Computed values

Lu2AlSi2 [Immm]; phonons alone in PBEsol, at 300 K; 300 K mean free path of conduction electrons 8.0 nm
Mg4P2Te [R-3m]; HSE06; computed Eg^dir 2.51 eV; density ρ 3.20 g/cm3; energy above the convex hull of competing phases 42 meV per atom
LiBF4 [Pnma]; a learned potential, harmonic, on a structure that the potential relaxed and DFT didn't; wavenumber of the lowest-lying q = 0 optical phonon computed with an ML potential (negative for an unstable mode) -111 cm-1; highest Γ-point phonon frequency without LO-TO splitting (machine-learning potential) 1183 cm-1; minimum phonon frequency over cell-doubling q-points with a machine-learned interatomic potential (negative values denote imaginary frequencies) -109 cm-1; MLIP minimum phonon frequency ω_min (negative if imaginary, otherwise 0) -111 cm-1; MLIP maximum phonon frequency 1216 cm-1
Li3(N3)Br2 [C2/m]; r²SCAN; ΔEf -0.90 eV per atom
Nb6SnBi (312) surface [Pm-3]; PBEsol; specific surface energy 2.15 J m⁻²
KBr3 [Pnma]; r²SCAN; ΔEf -1.04 eV per atom
Zr4C3Se [R-3m]; PBEsol; resistivity of a square wire of width 8 nm at room temperature 38.3 μΩ-cm
Ba(ClO4)2 [Fddd]; r²SCAN; computed Eg^dir 6.25 eV
ScSbTe [P4/nmm]; r²SCAN; density ρ 6.36 g/cm3; cohesive energy of the solid 3.92 eV per atom; N(EF) 0.185 per eV per atom
Y3InN [Pm-3m]; PBEsol; density ρ 6.09 g/cm3; N(EF) 0.38 per eV per atom
RbIBr2 [P21/m]; r²SCAN+rVV10 (remark: without LO-TO splitting); highest phonon wavenumber at q = 0 (without LO–TO splitting) 201 cm-1
alpha-AgGaO2 [R-3m], temperature: 300, doping: 20; a constant relaxation time in r²SCAN with spin-orbit coupling; CRTA Seebeck coefficient α at an n-type carrier density of 10²⁰ cm⁻³ and 300 K -53 μV/K; thermopower at room temperature for hole doping of 10²⁰ cm⁻³ within the constant scattering time approximation 309 μV/K
RbNa2CuCl4 [Cmcm], element: Cu; PBEsol; lowest PBEsol frequency among zone-center optical phonons and cell-doubling modes -26 cm-1
α-Ta5Si3 [I4/mcm]; r²SCAN+rVV10, from the optical spectrum; Drude plasma frequency 4.03 eV
NaCu2Se2 [P42/m]; r²SCAN+rVV10; ΔEf -0.51 eV per atom
Y2GeCl2 [R-3m]; HSE06; computed band-gap energy 0.49 eV
LiAlCl4 [Pmn21]; time-dependent LDA; energy of the dominant peak in the electron energy-loss spectrum from time-dependent DFT 19.3 eV
PdPt [P63/mmc]; r²SCAN; largest atomic magnetic moment 0.41 μB; magnetization 0.27 T; absolute spin polarisation at the Fermi level 26 %; magnetic energy difference ΔE = E_other − EFM (lowest-energy other order) 3 meV per magnetic atom
LiSn2 [P4/mmm]; r²SCAN, from the optical spectrum; Drude plasma frequency 8.18 eV
Zn2P2S6 [C2/m]; r²SCAN+D4; energy separation between the VBM and the opposite-spin valence band edge 0.00 eV
Sr2Pd2H [P4/mmm]; PBEsol; ΔEf -0.52 eV per atom
Cd2SCl2 [I-4m2]; HSE06; computed Eg^dir 3.27 eV
LiH [P-6m2]; r²SCAN; net spin moment 0.00 μ_B/atom
Cs3P7 [P41]; r²SCAN; ΔEf -0.56 eV per atom